Calculated properties

Formula; Symmetry; Functional; Volume per atom [Å^3/atom]
CuLi; Pm3̄m; HSE12s+SOC; 13.4